First-principles data

InI(001) slab [Cmcm], 9.3 Å thick by DFT (PBE) -> EA 3.4 eV
Pb3Sn2S5 [C2/m], (010) surface, 11.7 Å film by SCAN -> EA 3.1 eV
wurtzite MgTe(10-10) slab [P63mc], 12.0 Å thick by DFT (PBE) -> EA 3.4 eV
SiGe2N4 [P21/m], (010) surface, 6.0 Å film by DFT (LDA) -> EA 5.0 eV